First-principles data

Compound & System & Functional & Remark & Result \\
\hline
NiSi2(110) [Fm-3m] on ZnSiN2(010) [Pna21] & - & r²SCAN+rVV10 & - & shortest interfacial contact distance 1.78 Å; interface dipole 0.22 eV \\
P4/mmm TaRu(101) on Pm-3m KMgF3(100) & - & r²SCAN+rVV10 with HSE06 band edges & this method failed a lab check: a barrier's change between two metals on one substrate & Schottky barrier Φ_n 3.51 eV; Schottky barrier Φ_p 6.29 eV \\
interface between CoAl(110) and B-terminated MgB2(10−14) & - & r²SCAN+rVV10 & - & ideal work of separation 2.93 J m-2; work of adhesion (capped at twice the metal surface energy) 2.93 J m-2; Young contact angle θ_Y 84 °; equilibrium interface separation d_eq 1.27 Å \\
Er2O2Se(01-11) [P-3m1] on BN(110) [F-43m] & - & r²SCAN+rVV10 & - & ideal work of separation 0.95 J m-2; shortest interfacial contact distance 1.48 Å; interface dipole -1.05 eV \\
BeTe(110) [F-43m] deposited on AlInAs2(100) [P-4m2] [zincblende (110)], fit 3 & - & r²SCAN+rVV10 & this method missed its lab check & valence band offset E_v(BeTe) − E_v(AlInAs2) -0.23 eV; conduction band offset E_c(BeTe) − E_c(AlInAs2) 0.67 eV \\
NbB2 in contact with β-Ga2O3(001) & - & DFT (r2SCAN) & - & interfacial energy σ 1.99 J m-2 \\
Ru(0001) [P63/mmc] on RuGa2(001) [Fddd] & - & r²SCAN+rVV10 & - & shortest interfacial contact distance 2.64 Å; interface dipole 0.54 eV \\
SrMg2Sb2(10-11) [P-3m1] on BeSiN2(100) [Pna21] & - & r²SCAN+rVV10 & - & ideal work of separation 1.30 J m-2; shortest interfacial contact distance 1.99 Å; interface dipole -1.19 eV \\
BaZr0.75Hf0.25O3/Ba0.5Pb0.5ZrO3 on Ba0.5Pb0.5SnO3(001) & - & a dielectric-dependent hybrid + spin-orbit coupling & - & valence band offset E_v(BaZr0.75Hf0.25O3) − E_v(Ba0.5Pb0.5ZrO3) -0.943 eV; computed band gap of BaZr0.75Hf0.25O3 5.380 eV; computed band gap of Ba0.5Pb0.5ZrO3 4.218 eV \\
InAs0.1875P0.375Sb0.4375/InAs on InAs(001) & - & HSE06 + spin-orbit coupling & - & conduction band offset E_c(InAs) − E_c(InAs0.1875P0.375Sb0.4375) -0.381 eV; valence band offset E_v(InAs0.1875P0.375Sb0.4375) − E_v(InAs) 0.338 eV; computed band gap of InAs0.1875P0.375Sb0.4375 0.343 eV; computed band gap of InAs 0.300 eV \\
In(101) [I4/mmm] on a CeO2(111) [Fm-3m] substrate & - & r²SCAN+rVV10 with HSE06 band edges & this method failed a lab check: a barrier's change between two metals on one substrate & Schottky barrier Φ_n 0.76 eV; Schottky barrier Φ_p 2.71 eV \\
Tm(10-10) [P63/mmc] on a Gd3NbO7(010) [Cmcm] substrate & - & r²SCAN+rVV10 with HSE06 band edges & this method failed a lab check: a barrier's change between two metals on one substrate; 4f levels left out & Schottky barrier Φ_n 0.52 eV; Schottky barrier Φ_p 3.74 eV \\
Fe(100) [Im-3m] on an Ag2ZnSnS4(001) [I-42m] substrate & - & r²SCAN+rVV10 with HSE06 band edges & this method failed a lab check: a barrier's change between two metals on one substrate & Schottky barrier Φ_n -0.33 eV; Schottky barrier Φ_p 1.66 eV \\
TiN(001)/InP(001) interface with Be substituted for In & 0.72 × 10¹⁴ atoms per square centimeter & DFT (r2SCAN) & the reference site may not be converged; an idealized interface; this method failed its lab check on Si and Ge & impurity segregation energy (interface minus bulk InP) -0.65 eV \\
Im-3m Fe(111) on Fm-3m LaMg3(111) & - & r²SCAN+rVV10 & - & ideal work of separation 2.83 J m-2; shortest interfacial contact distance 2.61 Å; V_CPD 0.29 eV \\
bilayer CrPS4 & - & r²SCAN+rVV10 & - & normal stiffness per unit area 48.9 GPa/nm; interlayer shear stiffness 17.6 GPa/nm; gap between the layers' outermost nuclei 2.495 Å \\
amorphous SiO2/largely crystalline HfO2 with a mixed oxide layer of 75% P and 25% Ge & - & r²SCAN with HSE06's opening & a learned potential made the glass & computed slab band-gap energy 4.747 eV \\
film of a-Be0.6Ta0.4O1.6 on GaN & - & dielectric-dependent PBE0 & a learned potential made the glass & computed energy gap of the insulator 6.222 eV \\
interface between Cu3Au(111) and Zr-terminated CaZrO3(010) & - & r²SCAN+rVV10 & - & equilibrium interface separation d_eq 2.15 Å \\
amorphous La0.8Sc0.2O1.5 on monolayer MoS2 & - & dielectric-dependent PBE0 & a learned potential made the glass; this method failed its lab check & computed energy gap of the insulator 5.326 eV \\
TiB in contact with InAs(001) & - & r²SCAN with HSE06 band edges & this method failed its lab check & Schottky barrier Φ_n -0.16 eV; Schottky barrier Φ_p 0.41 eV \\
YH2(110) [Fm-3m] on CdS(110) [F-43m] & - & r²SCAN+rVV10 & - & shortest interfacial contact distance 2.63 Å; interface dipole -2.87 eV \\
Ge/Al0.875Ga0.125As interface (substrate: Ge(110)) & - & HSE06 + spin-orbit coupling & this method failed a lab check: barrier for electrons & conduction band offset E_c(Al0.875Ga0.125As) − E_c(Ge) 0.075 eV \\
TaAl3 in contact with CdZnTe2(001) & - & r²SCAN with HSE06 band edges & this method failed its lab check & Schottky barrier Φ_n 0.00 eV; Schottky barrier Φ_p 1.48 eV \\